First-principles data

- Sn$_2$CuMnS$_6$ (Pm, monoclinic): rev-vdW-DF2 formation energy -0.39 eV/atom
- AlB$_2$N$_3$, O-on-N substitution (ON) in a sheet, 16.7% O: HISS (remark: doubtful) ionization energy 4.61 eV
- V$_2$TiHf$_2$Se$_{10}$ (P$\bar{3}$m1, trigonal), neutral vanadium-on-Hf antisite, 45-atom cell: r2SCAN+D3(BJ) density of states within about 0.4 eV of the Fermi level 0.442 states/eV per atom, spin polarisation near the Fermi level 65.30 %, net spin moment of the cell 7.965 μB, largest spin moment on one atom 1.604 μB
- Mn$_2$LaSiN (Cmcm, orthorhombic), (100)-oriented surface, 7.6 Å film: PBEsol (remark: not the ground state) density of states within about 0.2 eV of the Fermi level 0.702 states/eV per atom, spin polarisation near the Fermi level 0.15 %, largest spin moment on one atom 2.142 μB
- NiMgSi (Pnma, orthorhombic), (010)-oriented surface, 11.9 Å film: PBEsol work function 4.46 eV
- Ga$_2$AuLa$_3$ (P4/mmm, tetragonal), (110)-oriented surface, 10.6 Å film: PET-MAD-S 1.6 (machine-learned potential) surface energy 0.81 J/m2
- InAgCs$_2$Cl$_6$ (I4/mmm, tetragonal), Te-on-Cl substitution (TeCl), 1 in 18: PBEsol net spin moment of the cell 0.901 μB, largest spin moment on one atom 0.377 μB
- AuMgBa (P$\bar{6}$m2, hexagonal), K-on-Ba substitution (KBa), 1 in 8: r2SCAN lattice constant a 4.747 Å, lattice constant c 4.821 Å, mean distance from the doped site to its 12 nearest neighbours 3.657 Å, change in volume per atom -0.535 %
- Hf3GaN (Cmcm): r2SCAN volume 16.3 Å³/atom
- GaAl2N3 (I-4m2): r2SCAN+D3(BJ) volume 10.6 Å³/atom
- Rh$_{10}$CrV (Cm, monoclinic): GAM density of states within about 0.4 eV of the Fermi level 1.251 states/eV per atom
- Ag$_4$La$_3$Mg (P4/mmm, tetragonal): r2SCAN lattice constant a 3.658 Å, lattice constant c 15.16 Å
- ScLiI$_4$ (C2/m, monoclinic), sheet, 2 layers: HSE06+D3 ionization energy 6.76 eV
- GaCu$_2$LaGe (P4/nmm, tetragonal), (100)-oriented surface, 6.3 Å film: PET-MAD-S 1.6 (machine-learned potential) surface energy 1.31 J/m2
- Sn$_2$InLa$_6$ (P$\bar{6}$2m, hexagonal), (10$\bar{1}$0)-oriented surface, 22.6 Å film: HSE06 (remark: doubtful: it includes the strain energy of another functional's geometry) surface energy 0.85 J/m2
- Nb12Fe2PdRu (Fm-3): LDA density of states within about 0.4 eV of the Fermi level 0.892 states/eV per atom
- W$_6$NbCN$_6$ (P3m1, trigonal), As-on-N substitution (AsN) (site 4 of 6), 16.7% As: PBEsol+DMFT largest lasting moment of a d shell in the paramagnet 0.034 μB, largest instantaneous moment of a d shell 1.581 μB
- Rh$_2$Ir, (001) film, about 11 Å thick, with Ni for the outermost Ir: PBEsol work function 5.09 eV
- Pd$_6$FeW (P4/mmm, tetragonal), Ni-on-Fe substitution (NiFe), 1 in 4: PBEsol (remark: doubtful) substitution energy -0.10 eV
- Sn$_2$La$_2$O$_7$ (Fd$\bar{3}$m, cubic), C-on-O substitution (CO) (next to 2 Sn), 1 in 28: DD-RSH-CAM calculated widest gap near the Fermi level 3.549 eV, calculated gap between filled and empty levels 3.549 eV, net spin moment of the cell 2 μB, largest spin moment on one atom 1.201 μB; vs experiment: undoped Sn2La2O7 (cubic, Fd-3m): optical gap 3.93 eV (hydrothermal powder, 13 nm crystallites, from absorption edge, UV-vis diffuse reflectance)
- Rh$_3$NbTi$_2$ (P4/mmm, tetragonal): LDA calculated band gap 0.00 eV
- CsNaLi4Bi2 (P3m1): PBEsol (remark: doubtful: the cell and its end members may not have kept one structure) energy of mixing from CsNa5Bi2 and CsLi5Bi2 in the P3m1 structure 3.047 meV/atom
- InGeO$_3$ (P$\bar{3}$1m, trigonal): HSE06 volume 14.6 Å³/atom
- Al$_6$NAsSb$_4$ (C2, monoclinic), neutral interstitial N (N$_\text{i}$), 36-atom cell, from the pure elements: PBEsol+D3(BJ) (remark: doubtful: it includes the strain energy of another functional's geometry) formation energy -1.22 eV
- Mn2Rh3Ge (P-3m1), (11-20) surface, 8.5 Å film: r2SCAN net magnetic moment 1.58 μB/atom
- FePdCl$_4$ (I$\bar{4}$, tetragonal), neutral Pd vacancy (VPd), 24-atom cell: r2SCAN net spin moment of the cell 18 μB, largest spin moment on one atom 3.755 μB
- Ni$_3$Mn$_2$Si (P6$_3$/mmc, hexagonal), Al-on-Si substitution (AlSi), 1 in 6: r2SCAN density of states within about 0.4 eV of the Fermi level 0.473 states/eV per atom, spin polarisation near the Fermi level -12.56 %, net spin moment of the cell 52.92 μB, largest spin moment on one atom 3.958 μB
- Ag2In2S3Se (C2): DD-RSH-CAM calculated widest gap near the Fermi level 1.746 eV, calculated gap between filled and empty levels 1.746 eV
- W$_4$Ta$_5$ (I4/mmm, tetragonal), (110)-oriented surface, 20.5 Å film: HSE06 work function 5.00 eV
- Hf5Te4 (I4/m), (101) surface, 10.5 Å film: SOGGA work function 3.65 eV
- MnGa2O4 (I-4), Pb substituting for Ga (site 2 of 2), 1 in 10: HSE06 (remark: doubtful: it includes the strain energy of another functional's geometry) substitution energy 4.25 eV
- InAu (P2$_1$/m, monoclinic), neutral Au vacancy (VAu), 24-atom cell, Au-rich: SCAN+rVV10 (remark: doubtful: it includes the strain energy of another functional's geometry) formation energy 1.24 eV